Computed values

GGA-PBEsol run on polar orthorhombic (Pca21) HfO2 with Y on 6.25% of the cation sites and W on 3.12% of the cation sites, stress-free, one quasi-random Hf29Y2WO64 cell, uniform polarization reversal with oxygen crossing the cation planes, through Pbcm (remark: not checked against measurements) finished: activation barrier for ferroelectric switching = 163.9 meV per formula unit, total energy change on polarization reversal with the dopant configuration frozen = 0.8 meV per formula unit, Psp (half the switching charge along c) = 67.9 μC/cm2
r2SCAN+rVV10 run on wurtzite-type AlN with zinc substituted on 8.33% and hafnium on 8.33% of the cation sites, biaxially strained (+1%) (0001) film, single Al40Zn4Hf4N48 SQS, coherent polarization reversal through the layered hexagonal phase (remark: not checked against measurements) finished: activation barrier for ferroelectric switching = 291.4 meV per formula unit, total energy change on polarization reversal with the dopant configuration frozen = 0.8 meV per formula unit, Psp (half the switching charge along c) = 120.4 μC/cm2
r²SCAN run on w-ZnO:Ca with Ca at 16.7% of cation sites, cell relaxed to zero stress, single Zn40Ca8O48 SQS, all units switched together via the layered hexagonal phase (remark: not checked against measurements) finished: activation barrier for ferroelectric switching = 92.2 meV per formula unit, total energy change on polarization reversal with the dopant configuration frozen = 0.7 meV per formula unit, Psp (half the switching charge along c) = 75.6 μC/cm2
HSE06 on r2SCAN+rVV10 geometries run on polar o-Hf0.5Zr0.5O2 co-doped on the cation sublattice with La (6.25%) and W (3.12%), zero stress, one Zr15Hf14La2WO64 SQS supercell, coherent switching path through the t-phase (remark: not checked against measurements) finished: activation barrier for ferroelectric switching = 31.9 meV per formula unit
r2SCAN+rVV10 run on Al0.75Sc0.25N:As (wurtzite, 8.33% of anion sites substituted), no applied stress, one quasirandom Al36Sc12N44As4 supercell, lowest-energy route found for polarity inversion of 48 f.u., path unconstrained (remark: not checked against measurements) finished: activation barrier for ferroelectric switching = 74.4 meV per formula unit
HSE06 on r2SCAN+rVV10 geometries run on wurtzite-type AlN with lithium substituted on 12.5% and silicon on 25% of the cation sites, no applied stress, one quasirandom Al30Si12Li6N48 supercell, lowest-energy route found for polarity inversion of 48 f.u., path unconstrained (remark: not checked against measurements) finished: activation barrier for ferroelectric switching = 84.6 meV per formula unit
HSE06 on r2SCAN+rVV10 geometries run on wurtzite-type AlN doped with hafnium on 2.08% of the cation sites and carbon on 2.08% of the anion sites, no applied stress, one quasirandom Al47HfCN47 supercell, lowest-energy route found for polarity inversion of 48 f.u., path unconstrained (remark: not checked against measurements) finished: activation barrier for ferroelectric switching = 82.8 meV per formula unit
LDA run on polar orthorhombic (Pca21) ZrO2 with Lu on 6.25% of the cation sites and compensating vacancies on 1.56% of the O sites, (111) epitaxial film, 0% biaxial strain, alloy modeled by one Zr30Lu2O63 SQS, polarization reversal of 32 formula units along the lowest path found without constraints (remark: not checked against measurements) finished: activation barrier for ferroelectric switching = 23.6 meV per formula unit